Crystal; System; Functional; Mean density of states in a window of roughly ±0.2 eV centred on EF [states/eV per atom]
Ag₄Cu; thin (0001)-oriented layer, thickness ≈ 11 Å, indexed as {111} in the underlying cubic cell; HSE06; 0.240